First-principles data

With DFT-HSE06, we obtain for Pd substituting for Cu in stannite Cu2HgSnSe4 (I-42m) (1 in 8) (remark: doubtful: it includes the strain energy of another functional's geometry) an energy of substitution of 1.1 eV.
With PET-OMat-S (machine-learned potential), we obtain for an antimony-on-indium substitution (Sb(In)) in chalcopyrite AgInTe2 (1 of 10 replaced) an energy of substitution of 1.3 eV.
Calculations on B substituting for Al in Ga3AlN2P2 (Amm2) (1 in 4) with DFT-HSE06 (remark: doubtful: it includes the strain energy of another functional's geometry) yield an energy of substitution of 2.5 eV.
Calculations on a gold-on-lead substitution (Au(Pb)) in rutile PbO2 (1 of 8 replaced) with r2SCAN+rVV10 yield an energy of substitution of 3.5 eV.
With DFT-r2SCAN, we obtain for Mg substituting for Mn in PtMn (P4/mmm) (1 in 16) an energy of substitution of -0.2 eV.
With DFT-r2SCAN, we obtain for Cd substituting for Hg in K2HgGeI6 (R3) (1 in 4) an energy of substitution of -0.9 eV.
With r2SCAN+SOC, we obtain for Hf substituting for Ta in L12 TaCo3 (Pm-3m) (1 in 8) an energy of substitution of 0.1 eV.
With DFT-r2SCAN, we obtain for a sulfur-on-selenium substitution (S(Se)) (site 1 of 2) in thallium mercury selenide (Tl2Hg3Se4) (C2/c) (1 of 16 replaced) an energy of substitution of 0.1 eV.
With rVV10, we obtain for a rhenium-on-molybdenum substitution (Re(Mo)) in titanium molybdenum tantalum sulfide (TiMo2TaS8) (P-6m2) (1 of 6 replaced) an energy of substitution of 1.4 eV.
With MS-B86bl, we obtain for Pt substituting for Al in purple plague (AuAl2) (Fm-3m) (1 in 16) an energy of substitution of 0.8 eV.
Calculations on a selenium-on-tellurium substitution (Se(Te)) (next to 3 Ta) in Hf2TaS4Te2 (P3m1) (1 of 8 replaced) with DFT-r2SCAN (remark: doubtful: it includes the strain energy of another functional's geometry) yield an energy of substitution of -0.7 eV.
With r2SCAN+rVV10+SOC, we obtain for a hafnium-on-antimony substitution (Hf(Sb)) (next to 6 Te) in GeSb4STe6 (P-3m1) (1 of 12 replaced) (remark: doubtful: it includes the strain energy of another functional's geometry) an energy of substitution of -1.5 eV.
Calculations on an arsenic-on-sulfur substitution (As(S)) (site 2 of 7) in ordered HfNbS3.5Te0.5 (Cm) (1 of 14 replaced) with MACE-MPA-0 (machine-learned potential) (remark: doubtful: it includes the strain energy of another functional's geometry) yield an energy of substitution of 1.6 eV.
Calculations on Co substituting for Bi in rhombohedral Bi2Se3 (R-3m) (1 in 14) with rVV10 yield an energy of substitution of 1.5 eV.
With DFT (LDA), we obtain for a nickel-on-rhodium substitution (Ni(Rh)) in Sr-Rh-Ga compound Sr2Rh2Ga3 (C2/m) (1 of 8 replaced) (remark: doubtful: it includes the strain energy of another functional's geometry) an energy of substitution of 0.8 eV.
With MACE-MPA-0 (machine-learned potential), we obtain for a palladium-on-rhodium substitution (Pd(Rh)) in W-Rh compound WRh3 (P6_3/mmc) (1 of 18 replaced) an energy of substitution of 0.5 eV.
Calculations on a selenium-on-germanium substitution (Se(Ge)) in Ge2N2O (Cm) (1 of 12 replaced) with DFT (LDA) (remark: doubtful: it includes the strain energy of another functional's geometry) yield an energy of substitution of 4.8 eV.
With DFT-PBEsol, we obtain for a platinum-on-copper substitution (Pt(Cu)) (next to 8 Cu and 4 Rh) in Rh-Cu compound Rh2Cu5 (P-1) (1 of 20 replaced) an energy of substitution of -0.3 eV.
Calculations on a zinc-on-copper substitution (Zn(Cu)) (6-fold site) in lanthanum copper oxide (LaCu7O12) (Im-3) (1 of 14 replaced) with r2SCAN+rVV10+SOC (remark: doubtful: it includes the strain energy of another functional's geometry) yield an energy of substitution of -1.3 eV.
Calculations on a cadmium-on-gold substitution (Cd(Au)) in La-Au-Cu compound LaAuCu4 (F-43m) (1 of 4 replaced) with r2SCAN+SOC (remark: doubtful: it includes the strain energy of another functional's geometry) yield an energy of substitution of 0.5 eV.
With SOGGA, we obtain for a zinc-on-copper substitution (Zn(Cu)) in ScTiCu4GaAl (P4/mmm) (1 of 16 replaced) (remark: doubtful: it includes the strain energy of another functional's geometry) an energy of substitution of 0.3 eV.
Calculations on a tantalum-on-niobium substitution (Ta(Nb)) in niobium molybdenum ruthenium carbide (NbMoRuC) (P-6m2) (1 of 8 replaced) with r2SCAN+SOC (remark: doubtful: it includes the strain energy of another functional's geometry) yield an energy of substitution of -0.2 eV.
Calculations on Al substituting for Zn in Ni3ZnC (Pm-3m) (1 in 8) with optB86b-vdW (remark: doubtful: it includes the strain energy of another functional's geometry) yield an energy of substitution of -0.9 eV.
With DFT-r2SCAN, we obtain for Ni substituting for Pd in Pd2Cu2Sn (C2/m) (1 in 12) an energy of substitution of 0.7 eV.
Calculations on Pb substituting for Fe (site 2 of 2) in RbKFe2Se4 (C2) (1 in 8) with r2SCAN+rVV10 yield an energy of substitution of 1.5 eV.
With r2SCAN+SOC, we obtain for a cadmium-on-magnesium substitution (Cd(Mg)) in Mg-Sc-Ir compound MgSc3Ir2 (P4/mmm) (1 of 4 replaced) an energy of substitution of -0.5 eV.
Calculations on a tungsten-on-niobium substitution (W(Nb)) (site 3 of 5) in ordered NbAs0.5P0.5 (C2) (1 of 16 replaced) with PET-OMAD-S (machine-learned potential) yield an energy of substitution of 1.3 eV.
Calculations on a palladium-on-aluminum substitution (Pd(Al)) (6-fold site) in δ-Al3Ni2 (P-3m1) (1 of 18 replaced) with SevenNet-l3i5 (machine-learned potential) yield an energy of substitution of 0.8 eV.
With PET-MAD-S 1.6 (machine-learned potential), we obtain for a gallium-on-antimony substitution (Ga(Sb)) in strontium zinc antimonide (SrZn3Sb3) (R-3) (1 of 12 replaced) an energy of substitution of 0.8 eV.
Calculations on a mercury-on-gold substitution (Hg(Au)) (next to 2 Au, 3 In and 4 Sb) in gold indium antimonide (Au4In3Sb) (Pmm2) (1 of 16 replaced) with DFT-r2SCAN yield an energy of substitution of 0.5 eV.
With DFT-PBEsol, we obtain for In substituting for Ti in Ti2GaN (P63/mmc) (1 in 16) an energy of substitution of 4.0 eV.
Calculations on a hafnium-on-cobalt substitution (Hf(Co)) in Co-Sn compound CoSn2 (I4/mcm) (1 of 8 replaced) with DFT-r2SCAN yield an energy of substitution of -0.2 eV.